DFT results

DFT-PBE run on N₂SnSr(100) surface (P4/nmm), 6.0 Å film finished: ⟨d_NN⟩ = 2.193 angstrom, height difference between the highest and lowest nuclei in the film = 4.129 angstrom, shortest nearest-neighbor distance = 2.030 angstrom
DFT-r2SCAN run on KLuS₂ (potassium lutetium sulfide) (R3̄m), (112̄0) facet, 4.0 Å film finished: ⟨d_NN⟩ = 2.707 angstrom, height difference between the highest and lowest nuclei in the film = 2.410 angstrom, shortest nearest-neighbor distance = 2.536 angstrom
DFT-PBEsol run on Au₂MgPbSn₂(112̄0) surface (R3m), 6.9 Å film finished: ⟨d_NN⟩ = 2.761 angstrom, height difference between the highest and lowest nuclei in the film = 5.167 angstrom, shortest nearest-neighbor distance = 2.673 angstrom
DFT-PBE run on w-aluminum nitride(112̄0) surface, 9.4 Å film finished: ⟨d_NN⟩ = 1.852 angstrom, height difference between the highest and lowest nuclei in the film = 7.803 angstrom, shortest nearest-neighbor distance = 1.796 angstrom